DFT results

Calculations on an ordered alloy with Sb on 1 of 8 As sites in gallium arsenide (GaAs) [F-43m, #216] (neutral Ga8As7Sb supercell, space group F-43m, (111)[11-2] shear, all other stress components relaxed) with HSE06 on r2SCAN geometries (remark: not checked against measurements; a rough estimate, from a coarse k-mesh; earlier instabilities weren't tested) yield an ideal shear strength (estimated at r2SCAN's peak strain) of 5.88 GPa. Calculations on the reaction Ti(N(CH3)2)2Cl2* → Ti(N(CH3)2)2Cl* + Cl* on Al-terminated γ-TiAl(110) precovered with 3.7 N(CH3)2 per nm² (1.37 nm² cell) with r2SCAN+rVV10//rev-vdW-DF2 (remark: the same calculation in rev-vdW-DF2 missed its lab check on clean surfaces' barriers; the energy of spin polarization is rev-vdW-DF2's; the program warned about an electronic state; the layer rearranges into a higher form than its reference, and a lower one may exist; the slab's lower magnetic state isn't used) yield an activation barrier from the adsorbed reactant of 1.17 eV and an energy of the transition state relative to the gas-phase reactant of 0.53 eV. With r²SCAN, we obtain for an O atom (bonded to 1 Ga and 3 Zn at 1.91 to 2.17 Å) in amorphous Ga-Zn oxide (Ga:Zn = 1:1) (defect-free, quenched sample 8) (remark: such values missed their lab check; a learned potential made the glass) a quadrupole coupling C_Q of ¹⁷O of -2.87 MHz and a field-gradient asymmetry η of 0.69. With HSE06 ΔSCF on r2SCAN geometries, we obtain for an In atom (with a share of the trapped electrons; neighbours O at 2.22, 2.23, 2.27, 2.43 and 2.58 Å; nearest metal Ga at 2.88 Å; 1.66 Å from the defect) at an O vacancy (charge 0; the missing O was bonded to 1 In and 2 Ga; nearest metals In at 1.7 Å, Ga at 1.8 Å, Ga at 2.6 Å, Ga at 3.1 Å and In at 3.8 Å) in amorphous In-Ga-Zn-O (In:Ga:Zn = 3:2:1) (remark: not checked against measurements; a learned potential made the glass) a core-level In 3d binding-energy shift (relative to its element's mean in the defect-free film) of 0.22 eV. Calculations on the reaction Ni(Me-amd)2* → Ni(Me-amd)* + Me-amd* on Ni/Si-terminated NiSi(111) precovered with 5.2 Cl per nm² (1.54 nm² cell, Me-amd: N,N'-dimethylacetamidinate) with harmonic transition-state theory on RPBE//rev-vdW-DF2 (remark: the saddle has no imaginary mode on a rigid slab; the surface itself rearranges; the layer rearranges into a higher form than its reference, and a lower one may exist; the search may have missed a lower arrangement of the layer; may be too fast, as any rise to the separated fragments isn't counted) yield a log10 of the reaction probability per collision from the gas (300 °C, if the layer doesn't block it) of -7.5. With r2SCAN ΔSCF, we obtain for technetium replacing titanium in tetragonal strontium titanate (charge +3, atom: O with 1 Tc at 1.86 Å, 1 Ti at 2.16 Å and 4 Sr at 2.75 to 2.90 Å, 1.9 Å from the defect) (remark: such values missed their lab check) an initial-state part of the O 1s shift (relative to the same site in the perfect crystal) of 1.20 eV. With rev-vdW-DF2, we obtain for the band of the O-H stretch of hydrogen-bonded OH bonded to two Hf (the higher in wavenumber of 2 such; one mode per cell) at the reacting site after the step O-H* + (O)2HfCl2* → (O)3HfCl* + HCl (earlier: HfCl4 binds at O-H and loses Cl as HCl, then the grafted group loses Cl as HCl to another O-H; one surface proton had also moved) on hydroxylated monoclinic HfO2(001) slab carrying 7.6 bridging OH groups per square nanometer (A_cell = 1.1 nm²) (remark: not checked against measurements; the product may have lower forms) an infrared intensity (per cell, field normal to the surface) of 3.5 km/mol. With ωB97X-D3(BJ), we obtain for the formation of RhH(PH2)Cl3 from RhCl3 and PH3 by gas-phase oxidative addition a P-H distance (reacting bond in the second reactant) of 1.42 Å, a P-H Mayer bond order (reacting bond in the second reactant) of 0.98 and a Hirshfeld charge on the P in the second reactant of 0.02 e. With HISS, we obtain for a Ge dangling bond with O_3 back-bonding and an added F, near the GeO2-on-Ge(001) interface (3.6 Å into the a-GeO2 from interface 2) (remark: one site in one model; shallow levels aren't counted; a lower structure may be missing) a stable charge across the gap of Ge of 0.00 e. Calculations on the reaction O-H* + Zr(NMe2)4 → O-Zr(NMe2)3* + HNMe2 (first ligand exchange) on hydroxylated wurtzite ZnO(10-10), with 3.0 terminal OH, 3.0 bridging OH and 3.0 H2O per nm² (1.34 nm² cell) with r2SCAN+rVV10 (remark: the saddle covers only a later part of the step) yield a H-N distance at the transition state (a bond that the reaction forms) of 1.05 Å, a Zr-O distance at the transition state (a bond that the reaction forms) of 3.27 Å, a O-H distance at the transition state (a bond that the reaction breaks) of 1.65 Å, a Zr-N distance at the transition state (a bond that the reaction breaks) of 2.33 Å and a lower bound on the transition state's imaginary frequency of 35 cm-1. With transition-state theory with Eckart tunneling on PBE0-D3(BJ)//ωB97X-D3(BJ), we obtain for the gas-phase silylation SiH(N(CH3)2)3 + Si2H6 → CH3N(CH3)SiH(SiH3)N(CH3)CH3 + SiH3N(CH3)2 (remark: not checked against measurements) a log10 of the rate constant in cm³ molecule⁻¹ s⁻¹ (100 °C, high-pressure limit) of -39.0, a log10 of the rate constant in cm³ molecule⁻¹ s⁻¹ (200 °C, high-pressure limit) of -34.2, a log10 of the rate constant in cm³ molecule⁻¹ s⁻¹ (300 °C, high-pressure limit) of -31.0 and a log10 of the rate constant in cm³ molecule⁻¹ s⁻¹ (400 °C, high-pressure limit) of -28.7. With HSE, we obtain for the complex formed by a boron vacancy and iron replacing boron in c-boron nitride (in the lowest-lying minimum on its diffusion path) (remark: not checked against measurements) a relaxation volume (charge -3, Fermi level at the valence band top) of 10.3 Å³ and a relaxation volume (charge -3, Fermi level at the conduction band bottom) of 8.7 Å³. Calculations on Na+In co-substituted rocksalt ZnO (cation-site fractions: 16.7% Na, 16.7% In) (zero pressure, one Zn32Na8In8O48 SQS) with GGA-PBEsol (remark: the same calculation in HSE06 missed its lab check) yield a calculated band gap (counting any defect levels) of 0.86 eV. Calculations on a Si atom (bonded to 3 O and C) of intact adsorbed (3-aminopropyl)triethoxysilane on bare Ru(0001) surface (adsorption density 0.63 nm⁻²) with PBEsol ΔSCF on r2SCAN+rVV10 geometries (remark: not checked against measurements) yield a core-level Si 2p3/2 binding-energy shift (relative to Si bonded to 3 O and C in gaseous APTES, after adding the adsorbate-free surface's work function) of 0.88 eV. Calculations on wurtzite CdSe (P63mc) with Br on 6.25% of the Se sites (1.1×10²¹ cm⁻³) (periodic array of neutral dopants, at the undoped r2SCAN+rVV10 lattice, no spin-orbit coupling) with LAK on r2SCAN geometries (remark: the same calculation in HSE06 missed its lab check) yield an optical effective mass along c (undoped host with as many electrons in rigid bands) of 0.451 m_e and an optical effective mass perpendicular to c (undoped host with as many electrons in rigid bands) of 0.482 m_e. With rev-vdW-DF2, we obtain for the surface reaction CF2_ads → CF_ads + F_ads on single-crystal Pt(111) (remark: this method missed its lab check) an activation barrier from the adsorbed reactant of 0.77 eV. Calculations on the elementary step H2O2* → OOH* + H* on Rh(111) precovered with 1.9 cyclopentadienyl groups per nm² (lateral cell area: 1.57 nm²) with r2SCAN+rVV10//rev-vdW-DF2 (remark: the same calculation in rev-vdW-DF2 missed its lab check on clean surfaces' barriers; the slab's lower magnetic state isn't used; a reactant or product has no intact minimum; further bonds break past the saddle) yield an activation barrier from the adsorbed reactant of 0.58 eV. Calculations on nickel replacing aluminum in aluminum nitride (AlN) (charge 0, spin 3/2, about C3v symmetry, nucleus: Al with 4 N at 1.88 to 1.90 Å, 3.08 Å from the atom with the most spin, mean of 3 alike) with DD-PBE0 on HSE06 geometries yield a quadrupole coupling eQVzz/h of ²⁷Al of 2.13 MHz and a net spin on the atom (in its Voronoi cell) of 0.006 electrons. With PBEsol + non-self-consistent spin-orbit coupling on rescaled r2SCAN geometries, we obtain for a free-standing 1.76 nm thick (110) film of tetragonal Os2Al3 [I4/mmm, #139] (number of atomic layers N = 8) a density of states at the Fermi level of 0.659 states/(eV atom). Calculations on the reaction CH3NH* → CH3N* + H* on Mo/Si-terminated tetragonal MoSi2(110) with optB88-vdW//rev-vdW-DF2 (remark: not checked against measurements) yield a reaction energy (each species adsorbed separately) of -0.41 eV. With ωB97X-D3(BJ), we obtain for the gas-phase ligand exchange NiCp(NO) + AlH3 → NiH(NO) + AlH2Cp (remark: spin-contaminated) a Ni-H distance (new bond in the first product) of 1.55 Å, a Ni-H Mayer bond order (new bond in the first product) of 0.97 and a Hirshfeld charge on the Ni in the first product of 0.20 e. With LAK on r2SCAN geometries, we obtain for an O atom (bonded to 2 In and 2 Zn; 3.18 Å from the defect) at interstitial H (charge -1; as a hydroxyl; nearest metals Zn at 2.3 Å, Zn at 2.4 Å, Zn at 2.5 Å, Zn at 2.5 Å and Zn at 2.5 Å) in a-In-Zn-O (cation ratio In:Zn = 1:3) (remark: such values missed their lab check; a learned potential made the glass; it may ionize in a larger cell; metals trap two of the electrons, and in HSE06 such forms are almost never as stable as charge +1) a quadrupole coupling C_Q of ¹⁷O of 1.86 MHz. With HSE, we obtain for the complex formed by an oxygen vacancy and sulfur replacing oxygen in monoclinic gallium oxide (lowest-energy configuration for each charge state) (remark: not checked against measurements) a relaxation volume (charge 0) of 6.9 Å³, a slope of the formation energy with tensile biaxial strain in the (001) plane (charge 0) of -2 meV/% and a slope of the formation energy with tensile strain under uniaxial stress along [100] (charge 0) of -28 meV/%. With HSE06 on r2SCAN geometries, we obtain for an O atom (bonded to 3 Ga; to 2 Ga without the defect; 3.09 Å from the defect) at an O vacancy with one H 2.0 Å away (charge -1; as H on metal; the missing O was bonded to 3 Ga; the metals nearest to the vacant site are Ga at 1.2 Å, Ga at 1.5 Å, Ga at 2.9 Å, Ga at 3.3 Å and Ga at 3.5 Å) in amorphous Ga-Zn oxide (Ga:Zn = 5:1) (remark: such values missed their lab check; a learned potential made the glass; metals trap two of the electrons; includes a lasting rearrangement of the glass) a quadrupole coupling C_Q of ¹⁷O of 6.23 MHz.